At the PBE level, RuCuAl₂ in P4/mmm (-3% equibiaxial strain in (100)) shows a lowest optical phonon at the zone centre (negative if imaginary) of 144.6 cm⁻¹.
At the PBE level, Fe₂CoPd in P4/mmm (-1.5% equibiaxial strain in (001)) shows a lowest optical phonon at the zone centre (negative if imaginary) of 112.7 cm⁻¹.